Computed values

[binary-encounter-Bethe (BEB) theory on G0W0 levels//ωB97X-D3(BJ)] gaseous HfF4(OH2), name: aquatetrafluorohafnium (remark: not checked against measurements): total electron-impact ionization cross section at 200 eV = 9.79 Å², total electron-impact ionization cross section at 500 eV = 6.43 Å², total electron-impact ionization cross section at 1000 eV = 4.08 Å²